Simulation summary

Compound  Case  Method  Remark  W 4f7/2 BE (vs. E$_{F}$, one-point calibration to experiment) [eV]  W 4f7/2 core-level shift with respect to the substrate line [eV]
clean W(110)  surface W atom (bonded to 10 W, and to C of the adsorbate; level with the adsorbate-free surface's top heavy atom; one of 3 alike) beside the adsorbed product of the step Ru(dmbd)(CO)3 → Ru(dmbd)(CO)2* + CO* (dmbd = 2,3-dimethylbutadiene), 0.88 nm⁻² coverage  PBEsol ΔSCF on r2SCAN+rVV10 geometries  its lab check passed, but had no case like this; the product may have lower forms  31.18  -0.22